Within r2SCAN meta-GGA, tetragonal In4AuRh (001) [P4/mmm] (terminated by 2 In over Rh) is found to have a WF of 3.73 eV.
Within r2SCAN meta-GGA, hexagonal InMg2N (10-11) [P63/mmc] (terminated by half a layer of N over In) is found to have a WF of 3.52 eV.
Within r2SCAN meta-GGA, cubic Fe13Ge3 (111) [Pm-3m] (terminated by half a layer of Fe over 4 Fe and 4 Fe) is found to have a WF of 3.98 eV.
Within r2SCAN meta-GGA, cubic Sn7Ir3 (110) [Im-3m] (terminated by half a layer of Sn over IrSn2) is found to have a WF of 4.21 eV.
Within r2SCAN meta-GGA, hexagonal Ru3Sc3Ge2B (10-10) [P-62m] (terminated by Sc over Ge) is found to have a WF of 4.01 eV.
The (10-10) surface of LaPt3Al2 [P6/mmm] (ending in Al over 2 Pt) was studied in r2SCAN meta-GGA, where its WF equals 4.20 eV.
tetragonal Pd5Y2Si2 (001) [P4/mmm] (terminated by half a layer of Y over Si) was studied in r2SCAN meta-GGA, where its WF equals 2.99 eV.
Within r2SCAN meta-GGA, tetragonal ZrY4N5 (100) [I4/m] (terminated by Y over N) is found to have a WF of 1.44 eV.